Relaxed structures from a DFT study of a Si vacancy near the interface of SiO2 on Si(111)

They can include metastable forms and reference structures, such as a clean host or a free molecule. Learned potentials proposed many of the starting structures, and made any amorphous part.

A periodic cell (H6O85Si181, charge -4), relaxed in r2SCAN:
272
Lattice="11.5491 0 0 0 13.3358 0 -0.2515 0.7446 30.4363" pbc="T T T"
Si 9.632 3.452 0.618
Si 1.566 10.622 0.642
Si 7.592 0.168 0.716
Si 3.517 0.46 0.734
Si 5.499 10.386 0.692
Si 9.473 10.358 0.716
Si 1.929 3.518 0.766
Si 11.523 6.959 0.763
Si 3.645 7.053 0.75
Si 5.656 3.646 0.851
Si 7.58 6.829 0.851
Si 1.137 13.129 0.905
Si 7.504 9.176 1.321
Si 0.082 2.219 1.435
Si 7.624 2.457 1.42
Si 3.518 9.358 1.426
Si 9.685 12.582 1.422
Si 9.601 5.735 1.469
Si 1.836 5.778 1.511
Si 11.391 9.222 1.48
Si 5.51 12.589 1.475
Si 5.577 5.889 1.581
Si 3.794 2.545 1.753
Si 1.687 12.625 3.558
Si 7.537 9.204 3.728
Si 7.592 2.499 3.802
Si 11.441 2.511 3.789
Si 9.532 5.841 3.828
Si 11.4 9.22 3.83
Si 3.664 9.25 3.791
Si 5.575 12.532 3.829
Si 9.459 12.507 3.76
Si 1.806 5.829 3.867
Si 5.616 5.879 3.912
Si 3.713 2.526 4.044
Si 3.578 11.494 4.542
Si 9.512 1.386 4.59
Si 7.579 4.739 4.589
Si 11.427 4.714 4.632
Si 1.773 8.082 4.592
Si 5.607 8.134 4.587
Si 9.465 8.091 4.571
Si 7.532 11.418 4.568
Si 11.418 11.469 4.569
Si 1.758 1.369 4.669
Si 5.669 1.4 4.663
Si 3.715 4.76 4.726
Si 9.481 8.077 6.947
Si 3.677 11.427 6.928
Si 7.552 11.392 6.936
Si 11.407 11.415 6.934
Si 1.778 1.393 7.019
Si 5.666 1.39 7.009
Si 9.5 1.398 6.957
Si 7.583 4.745 6.953
Si 11.43 4.732 6.984
Si 1.793 8.074 6.951
Si 5.636 8.106 6.956
Si 3.724 4.752 7.053
Si 9.498 3.621 7.746
Si 7.556 6.971 7.748
Si 11.418 6.966 7.739
Si 1.77 10.294 7.738
Si 5.615 10.323 7.742
Si 9.488 10.301 7.74
Si 3.718 0.29 7.784
Si 7.587 0.268 7.759
Si 11.4 0.275 7.788
Si 1.794 3.62 7.791
Si 5.672 3.626 7.758
Si 3.721 6.984 7.768
Si 7.595 0.257 10.115
Si 11.413 0.26 10.146
Si 1.818 3.615 10.138
Si 5.7 3.615 10.103
Si 9.52 3.62 10.098
Si 3.746 6.955 10.117
Si 7.584 6.957 10.122
Si 11.453 6.956 10.104
Si 1.792 10.262 10.096
Si 5.656 10.295 10.109
Si 9.515 10.285 10.113
Si 3.74 0.281 10.151
Si 3.773 2.529 10.883
Si 7.619 2.478 10.877
Si 11.432 2.496 10.886
Si 1.831 5.837 10.903
Si 5.663 5.824 10.901
Si 9.531 5.848 10.87
Si 3.733 9.175 10.874
Si 7.593 9.185 10.898
Si 11.424 9.157 10.929
Si 1.806 12.472 10.882
Si 5.673 12.5 10.927
Si 9.493 12.487 10.956
Si -0.088 2.487 13.23
Si 3.809 2.545 13.232
Si 7.655 2.461 13.227
Si 9.571 5.834 13.22
Si 3.75 9.155 13.215
Si 1.812 12.44 13.23
Si 1.867 5.822 13.267
Si 5.679 5.798 13.264
Si 11.432 9.13 13.311
Si 7.623 9.17 13.266
Si 5.686 12.488 13.294
Si 9.486 12.483 13.334
Si 1.886 1.364 13.823
Si 7.66 4.692 13.92
Si 5.689 8.04 13.933
Si 5.717 1.403 14.007
Si -0.057 4.7 14.005
Si 1.859 8.037 14.037
Si 3.758 11.35 14.015
Si 9.572 1.382 14.102
Si 9.501 8.008 14.113
Si 11.421 11.362 14.057
Si 3.768 4.727 14.167
Si 7.576 11.35 14.169
Si 1.948 1.33 16.106
Si 7.718 4.644 16.238
Si 5.708 8.022 16.252
Si 5.737 1.402 16.351
Si 0 4.692 16.354
Si 1.902 8.027 16.395
Si 3.754 11.323 16.365
Si 11.39 11.345 16.415
Si 9.624 1.391 16.495
Si 9.485 7.934 16.512
Si 3.791 4.719 16.612
Si 7.552 11.316 16.591
Si 0.09 13.603 17.038
Si 3.825 13.568 17.013
Si 1.84 3.432 17.131
Si 5.822 3.628 17.137
Si 7.468 6.773 17.148
Si -0.022 6.912 17.144
Si 1.786 10.257 17.091
Si 9.645 3.655 17.223
Si 7.629 13.623 17.157
Si 3.872 7.026 17.293
Si 5.575 10.128 17.27
Si 9.502 10.157 17.279
H 3.781 13.602 18.495
O 0.561 13.759 18.638
O 1.566 2.97 18.728
O 6.946 6.456 18.723
O 1.696 10.287 18.739
O 7.448 0.49 18.801
O 6.158 3.855 18.762
O 9.782 3.865 18.881
O 4.165 7.395 18.918
O 5.288 9.808 18.905
O 9.56 9.968 18.946
Si 1.221 1.604 19.522
Si 0.197 6.798 19.464
Si 6.601 5.147 19.639
H 1.234 5.815 19.862
Si 4.583 8.675 19.853
O 10.291 6.249 20.044
O 0.641 8.251 20.114
Si 1.662 9.524 20.148
Si 9.567 4.791 20.198
O 7.956 11.647 20.164
Si 8.045 13.258 20.166
O 2.549 1.049 20.271
O 9.576 13.726 20.346
Si 8.92 10.364 20.366
O 7.972 4.868 20.455
O 3.189 9.15 20.54
O 0.152 1.886 20.705
O 5.371 5.342 20.698
O 8.048 9.184 21.045
O 5.585 8.416 21.14
O 1.157 10.599 21.245
Si 10.677 0.861 21.419
O 10.082 10.716 21.417
O 7.249 13.846 21.417
O 4.784 1.347 21.55
O 10.182 4.142 21.534
Si 3.184 1.425 21.694
O -0.093 12.882 21.939
Si 6.78 9.067 22.046
Si -0.085 11.267 22.01
O 2.77 2.937 22.118
Si 5.273 5.454 22.306
Si 6.043 0.826 22.402
O 10.042 1.744 22.632
O 1.502 6.842 22.572
O 6.374 10.523 22.623
O 6.738 5.995 22.711
O 4.036 6.398 22.805
Si 10.479 3.303 22.865
H 0.732 7.294 22.923
O 2.641 13.753 22.855
O 5.195 4.04 23.092
O 0.477 3.347 23.237
O 5.582 12.867 23.214
O 7.208 8.307 23.441
O 6.56 1.892 23.485
Si 2.043 3.351 23.511
O 0.001 10.822 23.549
Si 2.624 6.321 23.621
Si 6.074 11.493 23.871
O 2.474 4.782 24.048
Si 7.109 6.806 24.045
O 9.77 3.968 24.137
Si 6.035 3.224 24.208
Si 2.321 0.683 24.435
O 2.435 2.276 24.65
O 8.48 6.23 24.721
O 7.321 3.943 24.842
O 4.843 10.972 24.771
O 7.349 11.741 24.85
O 0.814 13.593 24.792
Si 0.739 10.552 24.946
O 2.315 10.878 24.892
O 2.4 7.096 25.034
Si 8.734 4.657 25.143
O 5.847 6.565 25.055
H 9.93 13.2 25.102
O 0.627 8.982 25.253
O 3.397 13.208 25.327
O 5.046 2.925 25.439
Si 3.581 11.612 25.557
Si 11.205 13.044 25.799
Si 1.49 7.911 26.103
O 0.041 11.481 26.061
Si 7.521 11.945 26.461
O 9.27 4.494 26.662
Si 5.798 6.298 26.664
O 8.935 11.301 26.911
O 7.409 13.5 26.864
Si 5.165 3.341 27.003
O 0.345 7.149 26.977
O 5.981 4.749 27.074
O 7.064 7.157 27.122
O 3.762 11.376 27.142
O 2.509 8.578 27.163
O 6.35 11.152 27.203
O 11.172 13.803 27.204
O 4.402 6.785 27.281
O 3.725 3.574 27.65
O 1.709 1.991 27.746
O 5.903 2.147 27.776
O 8.465 2.327 27.766
O 10.623 9.395 27.802
Si 7.259 1.308 28.009
Si 9.468 3.553 28
Si 5.016 10.802 28.012
O 10.927 2.895 28.144
O 9.468 7.062 28.088
Si 10.904 7.809 28.102
Si 3.763 8.051 28.053
O 4.89 9.197 28.093
Si 9.315 10.309 28.145
Si 0.248 1.523 28.264
Si 7.979 7.657 28.329
O 8.085 9.265 28.327
Si 2.739 2.821 28.685
O 9.189 4.344 29.382
O 3.314 7.65 29.527
O 9.444 11.174 29.483
O 5.076 11.405 29.484
O 7.28 14.035 29.486
O 3.535 1.743 29.591
O 1.969 3.951 29.57
O 0 7.641 29.554
H 1.339 11.02 29.613
O 0.366 0.842 29.705
O 7.246 7.193 29.665
H 5.243 4.408 29.804

A periodic cell (H6O85Si181, charge -4), relaxed in r2SCAN:
272
Lattice="11.5491 0 0 0 13.3358 0 -0.2515 0.7446 30.4363" pbc="T T T"
Si 7.794 0.256 0.604
Si 9.492 3.657 0.597
Si 9.72 10.517 0.554
Si 0.035 6.954 0.727
Si 3.78 0.33 0.845
Si 1.771 3.268 0.757
Si 5.611 3.637 0.821
Si 3.721 6.927 0.783
Si 1.939 10.349 0.762
Si 5.654 10.381 0.751
Si 10.153 13.038 0.829
Si 7.671 7.02 0.859
Si 11.212 2.203 1.393
Si 7.585 2.508 1.39
Si 11.532 9.219 1.432
Si 7.711 9.355 1.387
Si 1.743 12.584 1.43
Si 1.837 5.641 1.459
Si 5.697 5.883 1.54
Si 9.611 5.859 1.467
Si 5.8 12.588 1.516
Si 3.787 9.167 1.551
Si 3.756 2.492 1.74
Si 9.669 12.581 3.516
Si 7.655 2.502 3.781
Si 11.445 2.501 3.759
Si 1.864 5.804 3.825
Si 9.597 5.852 3.826
Si 7.653 9.248 3.77
Si 11.499 9.217 3.795
Si 1.909 12.513 3.771
Si 5.703 5.869 3.884
Si 3.801 9.196 3.886
Si 5.754 12.533 3.863
Si 3.782 2.517 4.03
Si 7.76 11.481 4.524
Si 1.812 1.379 4.628
Si 9.562 1.357 4.58
Si 7.653 4.732 4.585
Si 11.49 4.702 4.614
Si 1.855 8.057 4.583
Si 5.747 8.107 4.623
Si 9.568 8.098 4.573
Si 3.809 11.432 4.643
Si 11.489 11.46 4.553
Si 5.746 1.408 4.666
Si 3.786 4.759 4.697
Si 9.564 1.39 6.947
Si 1.869 8.059 6.945
Si -0.052 11.41 6.922
Si 7.688 11.417 6.909
Si 1.841 1.387 6.99
Si 5.739 1.395 7.012
Si -0.052 4.725 6.97
Si 7.658 4.741 6.95
Si 3.796 4.751 7.03
Si 5.742 8.09 6.981
Si 9.572 8.081 6.951
Si 3.81 11.405 6.996
Si 9.569 3.613 7.738
Si -0.053 6.957 7.742
Si 1.86 10.284 7.729
Si 5.76 10.316 7.748
Si 3.789 0.294 7.781
Si 7.661 0.273 7.769
Si 11.469 0.271 7.775
Si 1.865 3.615 7.771
Si 5.74 3.63 7.755
Si 3.803 6.979 7.762
Si 7.655 6.96 7.762
Si 9.587 10.302 7.751
Si -0.075 0.261 10.137
Si 7.655 0.262 10.121
Si 1.879 3.615 10.122
Si 5.758 3.62 10.101
Si 9.581 3.62 10.093
Si -0.032 6.955 10.107
Si 3.81 6.956 10.112
Si 7.658 6.953 10.132
Si 1.861 10.262 10.09
Si 5.751 10.296 10.114
Si 9.59 10.289 10.12
Si 3.798 0.287 10.15
Si -0.055 2.497 10.878
Si 3.83 2.534 10.882
Si 7.677 2.484 10.876
Si 1.894 5.835 10.898
Si 5.725 5.828 10.899
Si 9.599 5.844 10.878
Si -0.054 9.157 10.932
Si 3.808 9.18 10.86
Si 7.673 9.182 10.91
Si 1.863 12.473 10.879
Si 5.733 12.503 10.925
Si 9.555 12.492 10.956
Si -0.041 2.493 13.224
Si 7.698 2.469 13.226
Si 3.85 2.553 13.231
Si 9.619 5.839 13.229
Si 3.8 9.165 13.205
Si 1.851 12.445 13.23
Si 1.912 5.825 13.262
Si 5.721 5.807 13.262
Si -0.069 9.137 13.315
Si 7.677 9.175 13.274
Si 5.73 12.496 13.293
Si 9.531 12.491 13.333
Si 1.929 1.37 13.825
Si 7.7 4.701 13.916
Si 5.735 8.05 13.929
Si 5.758 1.412 14.003
Si -0.011 4.703 14.007
Si 1.907 8.043 14.028
Si 3.799 11.359 14.011
Si 9.617 1.391 14.096
Si 9.55 8.014 14.124
Si -0.091 11.369 14.064
Si 3.81 4.735 14.166
Si 7.62 11.357 14.166
Si 1.975 1.34 16.111
Si 7.733 4.661 16.232
Si 5.732 8.039 16.249
Si 5.763 1.415 16.347
Si 0.025 4.699 16.358
Si 1.928 8.038 16.385
Si 3.774 11.339 16.36
Si 11.401 11.355 16.427
Si 9.655 1.405 16.488
Si 9.514 7.944 16.526
Si 3.813 4.731 16.613
Si 7.574 11.324 16.587
Si 0.116 13.614 17.046
Si 3.852 13.582 17.019
Si 1.862 3.44 17.138
Si 5.842 3.641 17.139
Si 7.486 6.789 17.147
Si 0.009 6.919 17.148
Si 1.803 10.27 17.075
Si 7.659 13.633 17.137
Si 9.655 3.673 17.208
Si 3.894 7.042 17.288
Si 5.59 10.145 17.266
Si 9.508 10.162 17.308
H 3.804 13.621 18.502
O 0.581 13.773 18.649
O 1.587 2.98 18.735
O 6.945 6.477 18.717
O 1.704 10.297 18.722
O 7.474 0.503 18.777
O 6.168 3.876 18.766
O 9.754 3.897 18.865
O 4.173 7.419 18.914
O 5.292 9.832 18.9
O 9.515 9.967 18.978
Si 1.228 1.622 19.538
Si 0.202 6.815 19.473
Si 6.593 5.175 19.64
Si 4.576 8.704 19.847
H 1.231 5.836 19.9
O 10.286 6.272 20.032
O 0.635 8.276 20.113
Si 1.656 9.548 20.135
Si 9.549 4.821 20.182
O 7.946 11.679 20.192
Si 8.026 13.289 20.165
O 2.542 1.079 20.321
Si 8.898 10.389 20.404
O 9.549 13.764 20.383
O 7.959 4.914 20.469
O 3.18 9.172 20.532
O 0.143 1.911 20.706
O 5.357 5.37 20.695
O 5.56 8.459 21.148
O 8.014 9.245 21.133
O 1.153 10.637 21.216
O 7.163 0.556 21.361
Si 10.674 0.889 21.433
O 10.081 10.738 21.432
O 10.163 4.141 21.498
O 4.725 1.474 21.645
Si 3.121 1.479 21.764
O -0.095 12.905 21.94
Si -0.078 11.289 22.008
Si 6.71 9.139 22.089
O 2.614 2.964 22.186
Si 5.215 5.487 22.299
Si 6.03 0.926 22.408
O 6.271 10.601 22.635
O 10.06 1.765 22.657
O 1.417 6.848 22.651
O 6.648 6.057 22.758
O 3.966 6.424 22.774
Si 10.38 3.352 22.871
O 2.597 13.788 22.916
H 0.68 7.331 23.032
O 5.119 4.082 23.094
O 5.576 12.989 23.262
O 6.645 2.022 23.416
O 0.339 3.55 23.354
O 7.066 8.38 23.504
O 0.047 10.829 23.539
Si 1.909 3.413 23.58
Si 2.592 6.344 23.65
Si 6.02 11.585 23.888
O 9.483 3.968 24.041
O 2.461 4.809 24.11
Si 6.986 6.873 24.097
Si 5.949 3.242 24.201
Si 2.198 0.712 24.477
O 2.217 2.305 24.71
O 8.375 6.298 24.727
O 4.801 11.104 24.821
O 7.315 11.785 24.843
O 0.698 13.572 24.787
H 9.837 13.022 24.883
O 7.107 4.048 24.985
Si 0.732 10.551 24.962
O 2.301 10.903 24.988
Si 8.58 4.716 25.129
O 2.465 7.145 25.057
O 5.765 6.62 25.154
O 0.637 8.972 25.235
O 4.878 2.713 25.285
O 3.274 13.284 25.411
Si 3.537 11.698 25.636
Si 11.041 12.98 25.71
Si 1.517 7.932 26.111
O -0.024 11.459 26.055
Si 7.529 12.026 26.441
O 9.217 4.577 26.601
Si 5.616 6.126 26.712
O 8.931 11.323 26.835
O 7.505 13.598 26.801
Si 4.763 3.053 26.875
O 5.344 4.565 26.993
O 0.393 7.103 26.951
O 10.803 13.793 27.061
O 2.483 8.648 27.191
O 3.768 11.483 27.218
O 7.029 6.565 27.335
O 6.361 11.316 27.271
O 4.345 6.844 27.357
O 3.267 2.937 27.46
O 5.654 1.963 27.647
O 8.028 9.08 27.749
O 10.607 9.311 27.661
O 8.131 2.599 27.765
Si 7.124 1.372 27.935
Si 9.242 10.163 27.929
O 10.707 2.884 28.029
Si 9.303 3.673 27.965
Si 10.915 7.753 28.048
O 4.909 9.271 28.029
O 9.494 6.978 28.056
Si 3.756 8.15 28.075
Si 5.034 10.88 28.051
Si 7.974 7.523 28.209
O 1.248 1.436 28.397
Si 11.181 1.358 28.357
Si 2.485 2.407 28.794
O 9.123 4.487 29.347
O 7.191 0.768 29.41
O 9.312 10.848 29.369
O 0.006 7.654 29.509
O 1.909 3.711 29.585
O 3.333 7.785 29.565
O 5.106 11.383 29.559
O 10.45 14.053 29.634
O 3.515 1.506 29.658
O 7.35 7.485 29.669
H 1.726 11.022 29.701
H 5.219 4.39 29.768

A periodic cell (H6O85Si181, charge -3, net moment 1 μB), relaxed in r2SCAN:
272
Lattice="11.5491 0 0 0 13.3358 0 -0.2515 0.7446 30.4363" pbc="T T T"
Si 9.64 3.445 0.613
Si 1.572 10.62 0.639
Si 7.604 0.163 0.712
Si 3.521 0.452 0.728
Si 3.651 7.048 0.748
Si 5.508 10.381 0.686
Si 9.484 10.354 0.712
Si 1.939 3.511 0.762
Si 5.666 3.64 0.847
Si 7.589 6.823 0.848
Si 11.531 6.953 0.759
Si 1.134 13.128 0.885
Si 7.514 9.171 1.315
Si 0.091 2.212 1.43
Si 7.634 2.451 1.416
Si 3.526 9.355 1.422
Si 9.7 12.578 1.418
Si 9.61 5.728 1.465
Si 1.844 5.771 1.507
Si 11.401 9.216 1.476
Si 5.519 12.583 1.469
Si 5.585 5.883 1.575
Si 3.805 2.537 1.747
Si 1.705 12.616 3.554
Si 7.549 9.197 3.721
Si 7.604 2.492 3.797
Si 11.455 2.503 3.785
Si 9.544 5.833 3.823
Si 3.676 9.245 3.787
Si 11.413 9.214 3.825
Si 5.589 12.525 3.824
Si 9.474 12.5 3.755
Si 1.817 5.822 3.862
Si 5.627 5.872 3.906
Si 3.726 2.518 4.038
Si 3.592 11.488 4.538
Si 9.525 1.379 4.583
Si 7.589 4.733 4.582
Si 11.438 4.707 4.625
Si 1.785 8.075 4.586
Si 5.62 8.127 4.58
Si 9.476 8.084 4.564
Si 7.546 11.412 4.561
Si 11.433 11.463 4.564
Si 1.772 1.36 4.664
Si 5.682 1.394 4.656
Si 3.726 4.753 4.719
Si 9.511 1.393 6.949
Si 7.592 4.739 6.945
Si 1.803 8.069 6.945
Si 5.646 8.1 6.949
Si 9.491 8.072 6.94
Si 3.69 11.421 6.923
Si 7.563 11.387 6.93
Si 11.418 11.409 6.927
Si 1.79 1.389 7.013
Si 5.677 1.385 7.003
Si 3.733 4.746 7.046
Si 11.44 4.726 6.977
Si 9.506 3.616 7.739
Si 7.565 6.966 7.742
Si 11.427 6.961 7.734
Si 1.78 10.29 7.733
Si 5.626 10.317 7.738
Si 9.498 10.296 7.736
Si 3.728 0.285 7.779
Si 7.598 0.263 7.754
Si 11.411 0.271 7.781
Si 1.803 3.615 7.786
Si 5.68 3.62 7.753
Si 3.731 6.979 7.763
Si 3.745 0.279 10.146
Si 7.6 0.256 10.11
Si 11.418 0.259 10.14
Si 1.82 3.613 10.133
Si 5.702 3.613 10.099
Si 9.521 3.618 10.091
Si 3.749 6.954 10.112
Si 7.587 6.955 10.116
Si 11.455 6.954 10.099
Si 1.795 10.262 10.091
Si 5.66 10.292 10.104
Si 9.517 10.283 10.109
Si 3.773 2.528 10.882
Si 7.62 2.478 10.877
Si 11.431 2.496 10.884
Si 1.832 5.836 10.904
Si 5.664 5.823 10.901
Si 9.532 5.845 10.868
Si 3.733 9.175 10.874
Si 7.594 9.183 10.898
Si 11.426 9.157 10.929
Si 1.808 12.472 10.881
Si 5.676 12.498 10.926
Si 9.496 12.487 10.955
Si -0.096 2.489 13.227
Si 3.804 2.546 13.231
Si 7.65 2.464 13.228
Si 9.566 5.836 13.22
Si 3.746 9.158 13.215
Si 1.812 12.443 13.228
Si 1.863 5.824 13.267
Si 5.675 5.8 13.264
Si 11.43 9.133 13.311
Si 7.619 9.172 13.266
Si 5.687 12.49 13.294
Si 9.485 12.485 13.333
Si 1.877 1.369 13.828
Si 7.654 4.695 13.927
Si 5.683 8.044 13.941
Si 5.71 1.405 14.013
Si -0.064 4.704 14.01
Si 1.853 8.039 14.045
Si 3.755 11.356 14.022
Si 9.563 1.385 14.108
Si 9.495 8.013 14.117
Si 11.417 11.367 14.061
Si 3.76 4.729 14.172
Si 7.573 11.353 14.177
Si 1.934 1.336 16.111
Si 7.706 4.65 16.246
Si 5.696 8.028 16.261
Si 5.724 1.406 16.358
Si -0.011 4.7 16.361
Si 1.89 8.031 16.402
Si 3.745 11.33 16.372
Si 11.381 11.35 16.42
Si 9.61 1.395 16.503
Si 9.475 7.94 16.517
Si 3.779 4.723 16.621
Si 7.545 11.32 16.6
Si 3.808 13.575 17.02
Si 1.825 3.437 17.143
Si 5.811 3.632 17.149
Si 1.776 10.263 17.1
Si 0.076 13.607 17.05
Si 9.633 3.662 17.232
Si 7.455 6.778 17.159
Si -0.035 6.919 17.155
Si 7.614 13.628 17.17
Si 3.86 7.033 17.305
Si 5.564 10.134 17.281
Si 9.493 10.16 17.291
H 3.761 13.614 18.501
O 0.555 13.763 18.641
O 1.549 2.973 18.732
O 6.933 6.457 18.728
O 1.686 10.293 18.743
O 7.432 0.497 18.808
O 6.151 3.86 18.767
O 9.773 3.877 18.883
O 4.152 7.405 18.923
O 5.273 9.815 18.909
O 9.558 9.963 18.95
Si 1.211 1.606 19.534
Si 0.185 6.808 19.478
Si 6.591 5.15 19.651
H 1.225 5.824 19.864
Si 4.571 8.683 19.865
O 10.278 6.259 20.045
O 0.628 8.263 20.116
O 7.952 11.646 20.144
Si 9.56 4.799 20.208
Si 1.649 9.536 20.157
Si 8.037 13.256 20.169
O 2.543 1.054 20.271
O 9.567 13.729 20.341
Si 8.913 10.365 20.371
O 7.965 4.872 20.46
O 3.176 9.16 20.545
O 0.138 1.887 20.708
O 5.36 5.344 20.703
O 8.036 9.185 21.042
O 5.576 8.423 21.143
O 1.143 10.615 21.245
Si 10.659 0.866 21.425
O 10.07 10.721 21.422
O 7.242 13.831 21.424
O 4.782 1.343 21.545
O 10.186 4.151 21.535
Si 3.182 1.426 21.696
O -0.112 12.888 21.95
Si -0.098 11.274 22.021
O 2.769 2.939 22.116
Si 6.773 9.074 22.052
Si 5.264 5.459 22.314
Si 6.037 0.826 22.407
O 10.016 1.754 22.627
O 1.488 6.857 22.576
O 6.37 10.534 22.619
O 6.729 6.006 22.709
O 4.024 6.402 22.803
Si 10.474 3.306 22.869
H 0.725 7.31 22.94
O 2.638 13.753 22.854
O 5.189 4.047 23.1
O 0.473 3.322 23.235
O 5.574 12.873 23.226
O 7.2 8.314 23.443
O 6.561 1.901 23.476
Si 2.039 3.348 23.51
Si 2.612 6.325 23.621
O -0.005 10.821 23.555
Si 6.07 11.496 23.875
O 2.455 4.786 24.04
Si 7.104 6.812 24.046
O 9.775 3.984 24.137
Si 6.037 3.227 24.208
Si 2.321 0.683 24.436
O 2.442 2.276 24.648
O 8.476 6.238 24.721
O 7.324 3.948 24.836
O 4.841 10.969 24.773
O 7.349 11.739 24.849
O 0.811 13.597 24.788
O 2.312 10.875 24.893
O 2.398 7.097 25.036
Si 0.736 10.552 24.952
Si 8.734 4.666 25.143
O 5.843 6.568 25.055
H 9.927 13.197 25.097
O 0.623 8.982 25.258
O 3.394 13.205 25.328
O 5.055 2.919 25.443
Si 3.578 11.609 25.557
Si 11.203 13.046 25.795
Si 1.488 7.91 26.105
O 0.042 11.485 26.064
Si 7.522 11.941 26.46
O 9.267 4.499 26.663
Si 5.798 6.3 26.664
O 8.937 11.296 26.912
O 7.411 13.496 26.865
Si 5.176 3.341 27.005
O 0.345 7.143 26.977
O 5.988 4.751 27.074
O 7.061 7.164 27.121
O 3.763 11.374 27.143
O 2.507 8.576 27.167
O 6.352 11.146 27.203
O 11.168 13.812 27.197
O 4.401 6.781 27.284
O 1.717 1.988 27.74
O 3.736 3.572 27.653
O 5.917 2.152 27.785
O 8.481 2.32 27.763
O 10.626 9.391 27.804
Si 7.271 1.307 28.007
Si 9.475 3.554 27.995
Si 5.017 10.798 28.009
O 10.939 2.906 28.139
O 9.468 7.058 28.089
Si 10.905 7.804 28.1
Si 3.763 8.049 28.052
O 4.889 9.195 28.098
Si 9.319 10.306 28.145
Si 0.251 1.529 28.251
Si 7.981 7.656 28.327
O 8.089 9.264 28.339
Si 2.748 2.816 28.68
O 9.195 4.338 29.382
O 3.316 7.645 29.529
O 9.455 11.172 29.482
O 5.082 11.402 29.483
O 7.295 14.032 29.486
O 3.541 1.736 29.589
O 1.977 3.943 29.57
O 0.003 7.635 29.553
H 1.346 11.015 29.611
O 0.365 0.846 29.694
O 7.25 7.185 29.665
H 5.255 4.402 29.801
